Calculated properties

Task: estimate the PBEsol on r2SCAN+rVV10 geometries result for a shorted FeCAP made of (001)-oriented Pca21 Hf₀.₅Zr₀.₅O₂ and (111)-oriented, titanium-terminated TiN electrodes (8 cation layers thick, ordered alloy, rock-salt TiN strained to match the film, abrupt interfaces, single domain, polarization referenced to cubic fluorite, 1/2 extra O per outermost cation at the top interface, polarization pointing away from that interface) (remark: not checked against measurements; the film became distorted at an interface).
Answer: out-of-plane electric field in the film (negative if it opposes the polarization) -0.6 MV/cm

Task: estimate the r2SCAN+rVV10 result for the short-circuited W(110)/Pca2_1-Hf₀.₅Zr₀.₅O₂(001)/W(110) heterostructure (8 cation planes thick, ordered alloy, bcc W strained to fit the film, abrupt single-domain model, polarization counted from cubic fluorite, with W in place of all the outermost cations and 1 O added for each outermost cation at its top interface, polarized away from the top interface) (remark: not checked against measurements; the film became distorted at an interface).
Answer: out-of-plane electric field in the film (negative if it opposes the polarization) -1.5 MV/cm

Task: estimate the PBEsol in Quantum ESPRESSO on r2SCAN+rVV10 geometries result for a shorted capacitor of wurtzite AlN (0001) between Hf-ended HfN(111) electrodes (8 cation planes thick, rock-salt HfN strained to fit the film, abrupt single-domain model) (remark: not checked against measurements).
Answer: out-of-plane electric field in the film (negative if it opposes the polarization) 8.8 MV/cm

Q: What does r2SCAN+rVV10 give for a capacitor stack at 0 V (film: wurtzite AlN (0001), both electrodes: Hf (0001)) (8 cation planes thick, hcp Hf strained to fit the film, single domain) (remark: not checked against measurements; an interface reacted)?
A: The out-of-plane electric field in the film (negative if it opposes the polarization) is 2.4 MV/cm.

Q: What does PBEsol on r2SCAN+rVV10 geometries give for a wurtzite-phase AlN(0001) layer between two aluminum (111) contacts held at the same potential (film thickness 10 cation planes, face-centered cubic aluminum strained in-plane to match the film, atomically sharp interfaces, single-domain state) (remark: not checked against measurements; an electrode reconstructed)?
A: The out-of-plane electric field in the film (negative if it opposes the polarization) is 0.3 MV/cm.

Q: What does TASK on r2SCAN+rVV10 geometries give for a wurtzite-phase Al₀.₆₇Sc₀.₃₃N(0001) layer between two platinum (111) contacts held at the same potential (8 cation planes thick, ordered alloy with zigzag chains of the rarer cation, fcc Pt strained to fit the film, single domain, with 1 N added for each outermost cation at its top interface, polarized away from the top interface) (remark: not checked against measurements; an interface reacted)?
A: The out-of-plane electric field in the film (negative if it opposes the polarization) is -0.9 MV/cm.

Task: estimate the PBEsol on r2SCAN+rVV10 geometries result for the MoN(0001)/w-AlN(0001)/MoN(0001) junction in short circuit with N termination of both electrodes (8 cation planes in the film, lattice mismatch taken up by straining the NiAs-type MoN, sharp-interface monodomain model) (remark: not checked against measurements; an electrode reconstructed).
Answer: out-of-plane electric field in the film (negative if it opposes the polarization) 4.1 MV/cm

Task: estimate the PBEsol on r2SCAN+rVV10 geometries result for a metal-ferroelectric-metal stack of (111)-oriented Pca2_1 ZrO₂ and Mo(111) electrodes at zero bias (ferroelectric thickness 6 cation layers, mismatch strain applied to the bcc Mo metal, abrupt junctions, one domain, P referred to centrosymmetric cubic fluorite) (remark: not checked against measurements; the electrode is strained by up to 6.8%).
Answer: out-of-plane electric field in the film (negative if it opposes the polarization) 1.9 MV/cm

Task: estimate the r2SCAN+rVV10 result for the Pt(001)/P4mm-PbTiO₃(001)/Pt(001) junction in short circuit (17 cation planes thick, ending in PbO, fcc Pt strained to fit the film, abrupt single-domain model, with Sr in place of all the outermost cations at its top interface, polarized toward the top interface) (remark: not checked against measurements; carriers spilled into the film in r2SCAN+rVV10, so barriers and fields reflect a pinned band edge, not the interface).
Answer: out-of-plane electric field in the film (negative if it opposes the polarization) -4.4 MV/cm

Q: What does r2SCAN+rVV10 give for the short-circuited Mo(110)/Pca2_1-Hf₀.₅Zr₀.₅O₂(001)/Mo(110) heterostructure (8 cation layers thick, ordered alloy, bcc Mo strained to match the film, abrupt interfaces, single domain, polarization relative to cubic fluorite, 1/2 extra F per outermost cation at the top interface, P pointing toward that interface) (remark: not checked against measurements)?
A: The out-of-plane electric field in the film (negative if it opposes the polarization) is 0.5 MV/cm.

Task: estimate the LDA on r2SCAN+rVV10 geometries result for tetragonal-phase (P4mm) PbTiO₃(001) with SrO-terminated SrRuO₃(001) top and bottom contacts shorted together (17 cation planes with TiO₂ outermost, SrRuO₃ (Pm-3m perovskite) strained to the film's in-plane cell, sharp-interface monodomain model) (remark: not checked against measurements; sensitive to spin; carriers spilled into the film in r2SCAN+rVV10, so barriers and fields reflect a pinned band edge, not the interface).
Answer: out-of-plane electric field in the film (negative if it opposes the polarization) -3.9 MV/cm

Task: estimate the LDA on r2SCAN+rVV10 geometries result for the Pd(001)/P4mm-PbTiO₃(001)/Pd(001) junction in short circuit (17 cation planes thick, ending in PbO, fcc Pd strained to fit the film, abrupt single-domain model) (remark: not checked against measurements).
Answer: out-of-plane electric field in the film (negative if it opposes the polarization) -2.1 MV/cm